Simulation summary

When a N substitutional on O next to a Cl substitutional on O in monoclinic zirconium oxide (charge +3, spin 1/2, on the O site with 3 Zr at a mean 2.09 Å and the O site with 3 Zr at a mean 2.09 Å, about C1 symmetry, nucleus: Zr with 6 O at 2.07 to 2.34 Å and 1 N at 2.26 Å, 2.26 Å from the atom with the most spin) is calculated with r²SCAN on HSE06 geometries (remark: the isotropic part is numerically unsure by about 3 MHz; the isotropic part lacks core polarization; in a test radical the isotropic part was over 25% off the all-electron value), the ⁹¹Zr isotropic hyperfine coupling constant is 7.58 MHz.
When a W substitutional on Hf next to a Mg substitutional on Hf in ordered Hf0.5Zr0.5O2 in Pc (polar orthorhombic phase, Hf and Zr in alternate (001) planes, charge -2, spin 1, about C1 symmetry, nucleus: Zr with 7 O at 2.03 to 2.26 Å, 3.4 Å from the atom with the most spin) is calculated with r²SCAN on HSE06 geometries (remark: hardly checked against measurements for such a metal; the isotropic part is numerically unsure by about 3 MHz; the isotropic part lacks core polarization; in a test radical the isotropic part was over 25% off the all-electron value), the ⁹¹Zr isotropic hyperfine coupling constant is -6.98 MHz.